Relaxed structures from a DFT study of Si on S's site in Zn4SeS3 (P-43m)

They can include metastable forms and reference structures, such as a clean host or a free molecule. Learned potentials proposed many of the starting structures, and made any amorphous part.

A periodic cell (S35Se12SiZn48, atomic moments summing to 1.1 μB), relaxed in r2SCAN:
96
Lattice="5.4591 10.9182 5.4591 5.4591 5.4591 -10.9182 -5.4591 10.9182 -5.4591" pbc="T T T"
Se 0.048 16.438 -16.309
S 2.728 10.919 -13.625
S -0.001 13.667 -13.637
Zn 4.066 12.299 -12.28
Zn 1.395 15.008 -12.312
Se -0.042 16.436 -10.971
Se -0.022 10.942 -10.921
Se 5.436 10.871 -10.859
S 2.721 13.66 -10.924
S 2.8 19.099 -10.877
Zn 3.898 9.475 -9.489
Zn 1.372 12.358 -9.534
Zn -1.402 15.018 -9.533
Zn 4.067 14.97 -9.531
Zn 1.393 17.783 -9.547
Zn 6.873 17.776 -9.502
Zn 4.088 20.459 -9.501
Zn 6.87 23.249 -9.49
Si 5.46 8.202 -8.198
S -2.721 10.934 -8.186
S 2.664 10.958 -8.192
S 5.461 13.636 -8.196
S -0.005 13.692 -8.207
S 2.726 16.379 -8.225
S 8.207 16.383 -8.168
S 5.456 19.104 -8.19
S 2.723 21.847 -8.199
Zn 3.9 6.889 -6.901
Zn 1.363 9.53 -6.865
Zn 7.024 9.473 -6.901
Zn -1.369 12.327 -6.887
Zn 4.071 12.29 -6.87
Zn 1.417 14.988 -6.873
Zn 6.851 14.974 -6.871
Zn 4.037 17.777 -6.882
Zn 1.393 20.439 -6.874
Zn 6.815 20.45 -6.868
Zn 4.039 23.257 -6.867
Zn 9.537 17.781 -6.825
S 2.72 2.746 -5.452
Se 5.493 10.861 -5.521
S 2.731 13.63 -5.478
S -2.662 13.681 -5.489
S 8.2 13.664 -5.463
Se 0.032 16.395 -5.47
Se 5.424 16.364 -5.482
S 2.727 19.114 -5.471
S 8.117 19.092 -5.5
S -2.733 8.194 -5.449
S 2.663 8.202 -5.434
Se -0.009 10.929 -5.445
Zn -1.376 9.488 -4.055
Zn 4.064 9.511 -4.089
Zn 1.415 12.315 -4.052
Zn 6.852 12.303 -4.098
Zn -1.348 14.998 -4.062
Zn 4.039 14.964 -4.072
Zn 9.528 15.004 -4.054
Zn 1.412 17.791 -4.051
Zn 6.812 17.764 -4.079
Zn 4.044 20.442 -4.071
Zn 1.373 6.832 -4.046
Zn -3.88 12.36 -4.013
S 5.438 13.619 -2.751
S 0.001 2.737 -2.716
S 2.721 5.468 -2.719
S 0.001 8.158 -2.708
S 5.46 8.193 -2.746
S -2.656 10.89 -2.694
S 2.738 10.899 -2.74
S 0.023 13.652 -2.722
S 8.116 16.342 -2.749
S -2.656 16.421 -2.733
S 2.731 16.377 -2.731
S 0.031 19.145 -2.719
S 5.437 19.107 -2.737
Zn 1.394 4.068 -1.377
Zn 4.073 6.862 -1.409
Zn 1.414 9.498 -1.407
Zn -1.35 12.314 -1.372
Zn 4.046 12.302 -1.401
Zn 6.819 14.944 -1.396
Zn 1.409 14.991 -1.387
Zn -1.357 17.814 -1.391
Zn 4.04 17.779 -1.399
Zn 1.407 20.479 -1.371
S 2.743 8.179 0.002
Se 0.04 10.9 0.012
Se 5.462 10.921 -0.001
S 2.73 13.645 0.004
Se 0.021 16.399 0.014
Se 5.436 16.367 0.001
Zn 1.408 6.843 1.402
Zn 4.061 9.524 1.402
Zn 6.86 12.326 1.411
Zn 4.045 14.973 1.416

A periodic cell (S35Se12SiZn48, charge +2), relaxed in r2SCAN:
96
Lattice="5.4591 10.9182 5.4591 5.4591 5.4591 -10.9182 -5.4591 10.9182 -5.4591" pbc="T T T"
S -0.002 13.688 -13.652
S 2.723 21.76 -13.605
S 2.289 16.888 -13.438
Si 0.56 18.238 -12.824
Zn 1.302 14.954 -12.241
Zn 4.114 17.961 -12.184
Zn 1.537 20.302 -12.167
S 2.761 13.695 -10.962
Se 0.018 10.954 -10.923
Se 0.088 16.59 -10.884
S 2.931 19.192 -10.641
Zn 3.717 9.825 -9.809
Zn 1.389 12.405 -9.564
Zn 6.893 12.293 -9.453
Zn -1.486 15.049 -9.534
Zn 4.096 14.999 -9.518
Zn 6.873 23.25 -9.496
Zn 1.546 17.856 -9.353
Zn 4.21 20.561 -9.34
S 0.007 13.758 -8.272
S 2.685 10.987 -8.178
S 5.46 13.637 -8.204
S 2.787 16.352 -8.141
S 5.537 19.098 -8.133
S 2.743 21.902 -8.139
Zn 3.768 6.788 -7.176
Zn -1.366 12.364 -7.005
Zn 1.371 9.526 -6.89
Zn 6.857 14.97 -6.883
Zn 1.409 20.475 -6.852
Zn 4.106 12.324 -6.835
Zn 1.423 14.987 -6.842
Zn 4.087 17.797 -6.841
Zn 6.873 20.456 -6.848
Zn 4.059 23.284 -6.836
S 2.735 8.167 -5.561
S -2.656 13.746 -5.59
S 2.719 2.777 -5.459
Se 5.49 10.868 -5.494
Se -0.021 10.987 -5.49
S 2.713 13.612 -5.466
S 8.172 13.61 -5.501
Se 5.429 16.336 -5.487
Se -0.005 16.38 -5.486
S 2.73 19.12 -5.478
S 8.176 19.06 -5.454
Zn -3.785 12.095 -4.623
Zn -1.118 9.219 -4.388
Zn 1.421 6.85 -4.136
Zn 4.085 9.481 -4.108
Zn 6.848 12.286 -4.075
Zn 4.039 14.948 -4.072
Zn 9.463 14.917 -4.088
Zn 1.401 17.773 -4.103
Zn 6.747 17.76 -4.096
Zn 4.052 20.454 -4.108
Zn 1.417 12.311 -4.025
Zn -1.362 15.012 -4.039
S 2.737 10.874 -2.767
S 5.406 13.585 -2.756
S 7.993 16.222 -2.831
S 2.712 16.365 -2.773
S -0.024 19.071 -2.773
S 2.723 21.852 -2.767
S -2.72 5.473 -2.722
S 2.719 5.529 -2.747
S 0.035 8.187 -2.746
S 5.467 8.217 -2.708
S 0.014 13.665 -2.73
S 5.427 19.127 -2.747
Zn 1.368 4.098 -1.487
Zn 4.03 17.744 -1.468
Zn 1.371 20.415 -1.51
Zn -1.389 6.868 -1.429
Zn 4.07 6.897 -1.391
Zn 1.434 9.533 -1.4
Zn 4.027 12.288 -1.413
Zn 6.734 14.898 -1.387
Zn 1.413 15.002 -1.394
Zn -1.397 17.736 -1.403
S 2.694 19.105 -0.057
Se 0.029 5.467 0.006
S 2.705 8.168 0.013
Se -0.009 10.915 -0.046
Se 5.442 10.924 -0.001
S 2.717 13.642 -0.02
Se 0.041 16.411 0.022
Se 5.423 16.393 -0.019
Zn 4.042 9.513 1.384
Zn 1.389 12.313 1.368
Zn 6.839 12.327 1.366
Zn 4.023 14.987 1.368
S 2.711 10.917 2.704
S 5.447 13.674 2.69
Zn 4.046 12.339 3.974
Se 5.386 10.867 5.372

A periodic cell (S35Se12SiZn48, charge +4), relaxed in r2SCAN:
96
Lattice="5.4591 10.9182 5.4591 5.4591 5.4591 -10.9182 -5.4591 10.9182 -5.4591" pbc="T T T"
S 0.014 13.644 -13.655
Zn 1.374 15.009 -12.38
Zn 1.758 20.728 -12.018
Se -0.001 10.916 -10.906
S -2.719 13.648 -10.906
S 2.737 13.67 -10.918
Se 0.02 16.383 -10.907
S 2.766 19.062 -10.896
S 2.832 8.296 -10.783
Se 5.347 10.797 -10.783
Zn 2.508 10.721 -10.541
Zn 1.031 12.784 -9.701
Zn 6.86 12.335 -9.477
Zn -1.479 15.037 -9.492
Zn 4.102 15.029 -9.467
Zn 1.387 17.802 -9.475
Zn 4.075 20.45 -9.509
Si 4.377 9.151 -9.201
S 2.918 10.71 -8.237
S -2.736 10.923 -8.18
S 5.483 13.669 -8.186
S 2.719 16.376 -8.191
S 8.188 16.397 -8.168
S 5.418 19.031 -8.223
S 0.013 19.104 -8.152
S 2.733 21.822 -8.179
S -0.087 13.761 -8.083
Zn 6.711 20.46 -7.123
Zn 4.004 23.297 -6.927
Zn 1.367 9.454 -6.839
Zn -1.404 12.273 -6.849
Zn 4.147 12.372 -6.848
Zn 1.453 15.026 -6.79
Zn 6.889 14.99 -6.835
Zn 4.016 17.752 -6.828
Zn 1.398 20.447 -6.823
Zn 3.725 6.561 -6.585
S -2.731 8.198 -5.462
Se 0.04 10.917 -5.465
Se 5.44 10.881 -5.457
S 2.756 13.614 -5.484
S 8.188 13.623 -5.462
S -2.702 13.684 -5.454
Se 5.472 16.39 -5.468
S 2.739 19.116 -5.451
S 2.711 8.196 -5.409
Se 0.019 16.392 -5.43
Se 10.873 16.384 -5.435
Zn -3.739 12.027 -4.338
Zn -1.353 9.47 -4.083
Zn 9.504 14.925 -4.058
Zn 4.072 14.973 -4.07
Zn 1.356 6.831 -4.029
Zn 4.083 9.492 -3.991
Zn 1.444 12.304 -4.049
Zn 6.858 12.315 -4.042
Zn -1.313 14.955 -4.036
Zn 1.414 17.786 -4.039
Zn 6.795 17.767 -4.022
Zn 4.003 20.382 -3.993
S 8.146 16.338 -2.762
S -2.685 16.384 -2.764
S 0.012 2.731 -2.743
S 2.69 5.489 -2.667
S 0.009 8.171 -2.684
S -2.664 10.899 -2.712
S 2.739 10.893 -2.722
S 0.051 13.634 -2.728
S 5.441 13.62 -2.743
S 2.74 16.367 -2.745
S 0.005 19.122 -2.734
S 5.439 19.097 -2.711
Zn -1.407 6.875 -1.451
Zn 1.384 4.026 -1.414
Zn 4.083 6.862 -1.357
Zn 1.442 9.511 -1.369
Zn -1.329 12.336 -1.41
Zn 4.057 12.296 -1.397
Zn 6.808 14.921 -1.397
Zn 1.436 14.982 -1.403
Zn 4.025 17.746 -1.389
Zn -1.352 17.806 -1.402
Zn 1.381 20.427 -1.409
S 2.715 8.156 0.03
Se 0.007 10.897 -0.01
Se 5.442 10.908 0.009
S 2.73 13.633 -0.003
Se 0.005 16.358 -0.01
Se 5.46 16.373 -0.004
Zn 1.378 17.793 1.345
Zn 4.048 9.519 1.41
Zn 1.423 12.281 1.361
Zn 6.854 12.287 1.379
Zn 4.085 14.934 1.35
S 2.734 16.373 2.707
Zn 4.108 12.308 3.996

A periodic cell (S35Se12SiZn48, charge -1, atomic moments summing to 0.6 μB), relaxed in r2SCAN:
96
Lattice="5.4591 10.9182 5.4591 5.4591 5.4591 -10.9182 -5.4591 10.9182 -5.4591" pbc="T T T"
S 0.006 13.672 -13.645
S 2.745 21.838 -13.614
Zn 4.053 12.312 -12.298
Zn 1.407 15.031 -12.323
Zn 4.052 17.749 -12.317
Se 0.001 10.93 -10.924
Se 5.423 10.897 -10.912
S 2.717 13.659 -10.928
Se -0.03 16.387 -10.922
Se 5.467 16.358 -10.908
S 2.814 19.071 -10.83
Zn 4.005 9.364 -9.554
Zn 1.42 12.318 -9.517
Zn 6.853 12.261 -9.515
Zn -1.396 14.988 -9.521
Zn 4.061 14.952 -9.521
Zn 1.395 17.749 -9.526
Zn 6.862 17.759 -9.508
Zn 4.087 20.447 -9.485
S 2.712 5.456 -8.157
Si 5.465 8.179 -8.184
S 2.727 10.909 -8.218
S 0.011 13.646 -8.213
S 5.456 13.617 -8.191
S 2.731 16.351 -8.187
S -0.001 19.101 -8.19
S 5.457 19.086 -8.187
S 2.738 21.849 -8.173
S 8.18 21.842 -8.189
Zn 1.402 9.528 -6.88
Zn -1.366 12.303 -6.903
Zn 4.065 12.26 -6.859
Zn 6.846 14.95 -6.866
Zn 1.399 14.951 -6.863
Zn 4.058 17.748 -6.866
Zn 9.524 17.738 -6.851
Zn 1.397 20.429 -6.871
Zn 6.831 20.437 -6.887
Zn 4.066 23.266 -6.855
Zn 4.002 6.99 -6.813
Zn 6.913 9.38 -6.811
S -2.644 13.679 -5.552
S 2.719 2.735 -5.454
Se -5.42 10.921 -5.461
Se 0.001 10.918 -5.462
S 2.729 13.622 -5.461
Se 0.022 16.37 -5.461
Se 5.447 16.35 -5.459
S 2.735 19.096 -5.471
S 8.111 19.063 -5.544
S 2.639 8.22 -5.382
Se 5.495 10.909 -5.447
S 8.202 13.663 -5.447
Zn -1.402 9.521 -4.061
Zn 4.061 9.526 -4.074
Zn 6.863 12.325 -4.053
Zn -4.002 12.46 -4.106
Zn -1.414 14.994 -4.055
Zn 4.047 14.954 -4.066
Zn 6.868 17.748 -4.06
Zn 1.411 17.772 -4.06
Zn 4.065 20.427 -4.079
Zn 1.363 6.851 -4.021
Zn 1.399 12.306 -4.048
Zn 9.526 15.027 -4.048
S -2.715 10.923 -2.761
S 2.717 5.455 -2.728
S -0.026 8.187 -2.716
S 2.722 10.905 -2.712
S -0.009 13.642 -2.731
S 5.439 13.634 -2.716
S 2.727 16.364 -2.73
S 0.011 19.101 -2.741
S 5.458 19.096 -2.743
S 2.738 21.825 -2.749
Zn 1.38 4.063 -1.39
Zn 4.065 6.838 -1.404
Zn 1.391 9.492 -1.394
Zn 4.047 12.301 -1.389
Zn 1.381 14.97 -1.402
Zn 6.844 14.973 -1.409
Zn -1.395 17.785 -1.397
Zn 4.061 17.77 -1.408
Zn 1.393 20.436 -1.409
S 2.728 8.159 -0.003
Se 5.458 10.906 0.003
S 2.715 13.64 0.003
Se 0.011 16.388 0.009
Se 5.446 16.37 0.008
S 2.735 19.103 -0.012
Zn 4.05 9.493 1.388
Zn 6.86 12.317 1.406
Zn 4.04 14.97 1.399
Zn 1.404 17.798 1.405
S 2.728 10.887 2.724
S 5.445 13.638 2.727

A periodic cell (S35Se12SiZn48, charge +1, atomic moments summing to 0.6 μB), relaxed in r2SCAN:
96
Lattice="5.4591 10.9182 5.4591 5.4591 5.4591 -10.9182 -5.4591 10.9182 -5.4591" pbc="T T T"
Se 0.037 16.425 -16.323
S 2.741 10.905 -13.626
S 0.013 13.671 -13.641
Zn 1.413 15.007 -12.325
Zn 4.042 12.244 -12.233
Se -0.031 16.56 -11.086
S 2.723 13.663 -10.912
S 2.827 19.098 -10.883
Se 5.452 10.76 -10.753
Zn -1.431 15.054 -9.594
Zn 6.883 12.298 -9.488
Zn 1.357 12.359 -9.54
Zn 4.08 14.978 -9.523
Zn 1.408 17.813 -9.543
Zn 4.108 20.459 -9.492
Zn 3.786 9.434 -9.438
S -0.019 13.733 -8.251
Si 5.564 8.22 -8.2
S -2.71 10.938 -8.187
S 2.64 10.963 -8.163
S 5.464 13.631 -8.197
S 2.715 16.383 -8.233
S 0.011 19.113 -8.192
S 5.466 19.09 -8.188
S 2.739 21.848 -8.198
Zn 3.76 6.918 -6.925
Zn 1.324 9.542 -6.85
Zn -1.35 12.342 -6.901
Zn 4.072 12.301 -6.869
Zn 1.417 14.988 -6.877
Zn 6.863 14.969 -6.882
Zn 4.034 17.776 -6.885
Zn 6.815 20.448 -6.875
Zn 1.41 20.456 -6.862
Zn 4.057 23.257 -6.874
Zn 7.069 9.532 -6.844
S 2.725 2.756 -5.484
Se 5.5 10.88 -5.513
S 2.723 13.626 -5.484
S -2.655 13.672 -5.486
S 8.202 13.669 -5.455
Se 5.412 16.34 -5.506
Se 0.044 16.389 -5.46
S 2.727 19.11 -5.475
S 8.105 19.068 -5.494
Se 5.439 21.85 -5.465
S -2.717 8.198 -5.448
S 2.655 8.238 -5.426
Se -0.026 10.936 -5.437
Zn 4.098 9.532 -4.066
Zn -3.852 12.286 -4.068
Zn 1.413 12.312 -4.053
Zn 6.874 12.312 -4.081
Zn -1.339 14.993 -4.062
Zn 4.035 14.959 -4.075
Zn 9.534 14.994 -4.055
Zn 6.749 17.757 -4.107
Zn 4.04 20.436 -4.076
Zn 1.363 6.829 -4.046
Zn -1.346 9.455 -4.038
Zn 1.42 17.79 -4.048
S 5.436 13.616 -2.761
S 8.094 16.354 -2.788
S 0 2.731 -2.73
S 2.728 5.472 -2.719
S 0.008 8.115 -2.655
S -2.631 10.88 -2.706
S 2.738 10.894 -2.736
S 0.035 13.656 -2.722
S -2.625 16.424 -2.722
S 2.732 16.369 -2.736
S 0.041 19.14 -2.715
S 5.429 19.111 -2.734
Zn 1.396 4.034 -1.396
Zn 4.093 6.859 -1.386
Zn 1.429 9.485 -1.387
Zn -1.322 12.305 -1.385
Zn 4.061 12.287 -1.398
Zn 6.798 14.946 -1.417
Zn 1.419 14.987 -1.383
Zn -1.333 17.831 -1.358
Zn 4.033 17.774 -1.406
Zn 1.424 20.469 -1.384
S 2.747 8.16 0.02
Se 0.048 10.896 0.015
Se 5.476 10.922 0.012
S 2.739 13.633 -0.004
Se 0.036 16.396 0.022
Se 5.439 16.372 -0.012
Zn 4.077 9.517 1.408
Zn 1.424 12.311 1.414
Zn 6.877 12.328 1.407
Zn 4.045 14.966 1.391
Zn 1.424 17.79 1.422
S 2.758 10.917 2.746
Zn 4.082 12.316 4.078

A periodic cell (S35Se12SiZn48, charge +3, atomic moments summing to 0.5 μB), relaxed in r2SCAN:
96
Lattice="5.4591 10.9182 5.4591 5.4591 5.4591 -10.9182 -5.4591 10.9182 -5.4591" pbc="T T T"
Zn 4.024 12.322 -12.333
Zn 1.358 15.001 -12.34
Zn 1.785 20.619 -12.227
S 2.739 13.693 -10.92
Se -0.016 16.424 -10.93
Se 5.461 16.36 -10.878
S 2.747 19.076 -10.903
Se 5.472 21.83 -10.898
Zn 3.724 9.743 -10.026
Zn 1.064 12.662 -9.823
Zn 6.854 12.355 -9.487
Zn -1.458 15.02 -9.542
Zn 4.051 15.012 -9.473
Zn 1.37 17.776 -9.48
Zn 6.869 17.76 -9.501
Zn 4.094 20.428 -9.509
Zn 6.862 23.236 -9.503
S -2.746 10.927 -8.156
S -0.034 13.708 -8.168
S 5.46 13.651 -8.161
S 2.724 16.398 -8.172
S 5.434 19.072 -8.195
S 2.732 21.786 -8.172
S 8.18 21.827 -8.176
S 5.448 24.545 -8.161
S 2.734 5.509 -8.138
S 0.002 19.076 -8.118
S 3.085 10.492 -7.935
Si 4.778 9.212 -7.255
Zn -1.391 12.309 -6.885
Zn 6.809 20.42 -6.941
Zn 4.139 12.428 -6.764
Zn 1.425 15.003 -6.848
Zn 6.867 15.004 -6.834
Zn 4.052 17.784 -6.822
Zn 1.392 20.425 -6.801
Zn 4.051 23.196 -6.844
Zn 3.9 6.899 -6.68
Zn 1.268 9.354 -6.709
Se -0.008 10.934 -5.45
S -2.689 13.678 -5.452
S 8.09 19.004 -5.541
S 2.734 24.551 -5.462
S -2.738 8.187 -5.441
Se 5.381 10.74 -5.416
S 2.714 13.626 -5.447
S 8.193 13.654 -5.44
Se 0.035 16.371 -5.435
Se 5.44 16.36 -5.445
Se 10.871 16.377 -5.423
S 2.739 19.107 -5.426
Se 5.46 21.777 -5.43
S 2.563 8.127 -5.228
Zn -3.705 11.998 -4.362
Zn -1.374 9.472 -4.063
Zn 1.4 12.298 -4.028
Zn -1.313 14.959 -4.039
Zn 4.048 14.974 -4.044
Zn 9.503 14.976 -3.984
Zn 6.796 17.734 -4.012
Zn 1.418 17.774 -4.032
Zn 4.019 20.425 -3.999
Zn 1.269 6.733 -3.898
Zn 7.005 12.409 -3.918
Zn 3.935 9.402 -3.845
S -2.623 16.465 -2.77
S 2.727 5.426 -2.667
S -0.029 8.197 -2.668
S -2.682 10.897 -2.692
S 2.713 10.94 -2.668
S 0.023 13.634 -2.698
S 5.458 13.627 -2.734
S 2.726 16.352 -2.713
S 0.023 19.128 -2.726
S 5.422 19.078 -2.704
Zn 1.388 4.01 -1.417
Zn 1.392 9.519 -1.352
Zn -1.341 12.309 -1.375
Zn 4.075 12.317 -1.353
Zn 1.422 14.97 -1.365
Zn 6.853 14.976 -1.37
Zn 4.02 17.742 -1.371
Zn -1.315 17.833 -1.356
Zn 1.39 20.427 -1.377
Zn 4.059 6.826 -1.337
Se 0.036 5.482 -0.017
S 2.719 8.177 0.016
Se 5.461 10.914 0.023
S 2.72 13.623 0.02
Se 5.426 16.342 0.021
Zn 4.063 9.502 1.396
Zn 6.864 12.313 1.404
Zn 4.03 14.95 1.403
S 2.733 10.888 2.73
S 5.455 13.639 2.725
Zn 4.077 12.289 4.001

A periodic cell (S17Se6SiZn24, charge +2), relaxed in r2SCAN:
48
Lattice="-5.4591 -5.4591 5.4591 -5.4591 5.4591 5.4591 -5.4591 0 -10.9182" pbc="T T T"
Zn -6.855 -1.353 -9.474
S -8.156 0.059 -8.159
Zn -9.573 3.914 -6.766
Zn -7.018 1.541 -6.717
S -8.176 -2.698 -5.467
Se -5.481 0.072 -5.525
S -8.415 2.678 -5.211
Zn -9.21 -4.345 -4.336
Zn -6.765 -1.362 -4.101
Zn -9.644 1.308 -3.88
S -2.728 0.016 -2.827
S -8.014 0.1 -2.779
S -10.991 2.726 -2.673
S -13.205 -0.488 -2.507
Si -11.489 -1.872 -1.926
Zn -9.243 -1.363 -1.649
Zn -4.035 -1.378 -1.505
Zn -6.817 -4.036 -1.417
Zn -6.758 1.444 -1.364
Zn -9.576 4.063 -1.375
Zn -12.247 1.425 -1.298
S -8.171 -2.7 -0.075
Se -10.993 -0.181 0.043
Se -5.41 -0.036 -0.029
S -8.198 2.717 -0.043
Zn -9.518 -4.028 1.315
Zn -6.871 -1.371 1.335
Zn -9.453 1.378 1.373
Zn -4.062 1.357 1.407
Zn -6.88 4.051 1.361
Zn -12.442 -1.495 1.529
S -10.889 -2.732 2.699
S -5.455 -2.696 2.707
S -8.154 0.007 2.701
S -10.89 2.693 2.657
S -5.443 2.746 2.669
S -13.667 0.012 2.802
Zn -6.857 -4.086 3.947
Zn -9.52 -1.389 3.951
Zn -4.018 -1.389 3.992
Zn -6.818 1.429 3.987
S -8.258 -2.825 5.331
Se -5.483 -5.434 5.422
Se -10.88 -0.029 5.431
Se -5.413 0.018 5.394
S -8.117 2.791 5.399
Zn -7.164 -1.177 6.313
Zn -9.775 1.749 6.505

A periodic cell (S35Se12SiZn48, charge +2), relaxed in r2SCAN:
96
Lattice="5.4591 10.9182 5.4591 5.4591 5.4591 -10.9182 -5.4591 10.9182 -5.4591" pbc="T T T"
S 2.725 10.902 -13.624
S 0.001 13.617 -13.615
Zn 4.016 12.314 -12.308
Zn 1.353 14.999 -12.327
Zn 4.098 17.783 -12.27
S 2.713 19.139 -10.975
Se 5.419 5.448 -10.862
S 2.735 13.683 -10.901
Se -0.039 16.395 -10.932
Se 5.448 16.357 -10.867
Zn 3.733 9.739 -10.028
Zn 1.068 12.647 -9.806
Zn 1.368 17.794 -9.554
Zn 6.882 12.346 -9.484
Zn -1.455 15.013 -9.529
Zn 6.864 17.748 -9.495
Zn 4.054 20.422 -9.545
Zn 6.869 23.229 -9.501
Zn 4.056 14.994 -9.45
S -0.022 13.704 -8.152
S 8.194 16.333 -8.181
S 2.723 16.418 -8.199
S 5.425 19.078 -8.211
S 2.743 21.781 -8.164
S 2.729 5.486 -8.107
S -0.003 8.153 -8.147
S -2.723 10.934 -8.142
S 5.463 13.624 -8.148
S 0.009 19.072 -8.139
S 3.19 10.405 -7.912
Si 4.912 9.042 -7.339
Zn 7.146 9.606 -7.102
Zn -1.361 12.303 -6.852
Zn 1.463 15.003 -6.858
Zn 6.809 20.407 -6.944
Zn 6.88 14.967 -6.822
Zn 4.067 17.772 -6.831
Zn 1.403 20.398 -6.818
Zn 4.053 23.192 -6.846
Zn 3.925 6.971 -6.708
Zn 1.362 9.332 -6.694
Zn 4.178 12.348 -6.731
Se 0.025 10.913 -5.45
S 2.732 13.613 -5.46
Se 0.063 16.372 -5.453
S 8.091 18.997 -5.543
S 2.738 24.538 -5.452
S -2.716 8.177 -5.43
Se 5.387 10.715 -5.375
S 8.197 13.633 -5.415
S -2.664 13.672 -5.419
Se 5.449 16.345 -5.445
S 2.762 19.101 -5.42
Se 5.465 21.767 -5.426
S 2.546 8.092 -5.162
Zn -3.723 12.02 -4.319
Zn -1.356 9.48 -4.049
Zn 1.406 12.301 -4.029
Zn 6.924 12.269 -4.016
Zn 4.063 14.939 -4.044
Zn -1.278 14.99 -4.026
Zn 9.489 14.968 -3.957
Zn 6.816 17.706 -4
Zn 1.438 17.764 -4.033
Zn 4.042 20.415 -3.979
Zn 1.252 6.727 -3.874
Zn 3.931 9.427 -3.871
S -2.535 16.533 -2.782
S -2.68 10.894 -2.681
S 2.697 10.941 -2.654
S 0.03 13.629 -2.69
S 5.469 13.587 -2.748
S 2.748 16.343 -2.713
S 0.06 19.137 -2.718
S 2.725 5.411 -2.648
S -0.051 8.189 -2.638
Zn 1.403 3.983 -1.392
Zn 4.074 6.832 -1.352
Zn 4.081 12.307 -1.357
Zn 6.847 14.941 -1.387
Zn 1.436 14.963 -1.366
Zn 4.053 17.729 -1.365
Zn 1.422 20.43 -1.36
Zn 1.384 9.52 -1.347
Zn -1.276 17.857 -1.327
Se 0.049 5.481 -0.02
S 2.73 8.179 0.01
Se 5.473 10.896 0.02
S 2.726 13.61 0.032
Se 5.433 16.31 0.03
Se 0.033 16.36 0.023
Zn 4.077 9.493 1.402
Zn 6.868 12.3 1.405
Zn 4.034 14.934 1.416
S 5.46 13.621 2.738
Zn 4.076 12.275 4.012

A periodic cell (S35Se12SiZn48, charge +2), relaxed in r2SCAN:
96
Lattice="5.4591 10.9182 5.4591 5.4591 5.4591 -10.9182 -5.4591 10.9182 -5.4591" pbc="T T T"
S 2.745 10.892 -13.607
S 2.78 16.355 -13.566
Zn 1.371 14.949 -12.314
Zn 3.97 12.287 -12.244
S 2.747 19.108 -10.978
S 2.719 13.65 -10.879
Se -0.017 16.407 -10.941
Se 5.44 5.566 -10.818
Se 5.601 10.708 -10.582
Zn 4.046 20.456 -9.563
Zn 1.28 12.377 -9.549
Zn -1.445 14.987 -9.512
Zn 4.103 14.992 -9.521
Zn 1.404 17.82 -9.54
Zn 6.877 23.237 -9.482
Zn 3.412 9.278 -9.393
Si 5.612 8.999 -8.841
S 5.407 19.097 -8.253
S -2.705 10.957 -8.16
S 2.541 10.982 -8.158
S 5.476 13.631 -8.207
S -0.029 13.708 -8.177
S 2.726 16.39 -8.249
S 0.013 19.119 -8.211
S 2.701 21.836 -8.242
S 5.443 24.559 -8.177
Zn 7.136 9.567 -7.005
Zn -1.313 12.294 -6.858
Zn 4.043 12.319 -6.897
Zn 1.434 15.008 -6.877
Zn 6.86 14.974 -6.879
Zn 4.028 17.787 -6.891
Zn 9.498 17.802 -6.866
Zn 1.404 20.451 -6.87
Zn 6.713 20.479 -6.936
Zn 3.982 23.249 -6.878
Zn 1.281 9.52 -6.827
Zn 3.645 6.542 -6.598
Se 5.473 10.805 -5.644
S 7.946 19.031 -5.593
S 2.717 13.621 -5.496
S 8.2 13.664 -5.468
Se 5.377 16.317 -5.52
Se 0.075 16.424 -5.473
S 2.73 19.124 -5.477
Se 5.387 21.869 -5.479
S -2.729 8.21 -5.411
S 2.646 8.195 -5.432
Se -0.029 10.894 -5.369
S -2.602 13.685 -5.446
Zn -3.735 12.163 -4.195
Zn 6.844 12.262 -4.16
Zn 4.095 9.493 -4.1
Zn 1.433 12.309 -4.054
Zn 4.021 14.947 -4.072
Zn 6.676 17.728 -4.102
Zn 4.028 20.441 -4.065
Zn 1.33 6.822 -4.014
Zn -1.374 9.439 -3.969
Zn -1.255 15.033 -4.045
Zn 9.511 14.959 -4.035
Zn 1.439 17.823 -4.027
S 2.766 10.886 -2.766
S 5.428 13.576 -2.803
S 8.076 16.343 -2.791
S 0.014 2.751 -2.684
S 2.72 5.479 -2.698
S 0.064 13.649 -2.72
S 2.736 16.372 -2.73
S -2.49 16.516 -2.724
S 5.4 19.101 -2.726
S 0.085 19.203 -2.691
S -0.001 8.102 -2.599
Zn 1.469 4.03 -1.389
Zn 4.104 6.869 -1.399
Zn 1.458 9.517 -1.39
Zn -1.301 12.334 -1.376
Zn 4.065 12.28 -1.403
Zn 6.762 14.907 -1.44
Zn 1.442 14.976 -1.376
Zn 4.016 17.767 -1.378
Zn -1.251 17.887 -1.333
Zn 1.444 20.52 -1.337
S 2.798 8.21 -0.004
Se 0.052 10.903 -0.001
Se 5.494 10.938 0.005
S 2.759 13.63 0.005
S 8.153 13.68 -0.008
Se 0.053 16.385 0.025
Se 5.44 16.362 -0.011
Zn 4.113 9.547 1.41
Zn 1.422 12.32 1.408
Zn 6.868 12.332 1.424
Zn 4.068 14.957 1.402
Zn 1.557 6.936 1.462
S 2.749 10.914 2.735
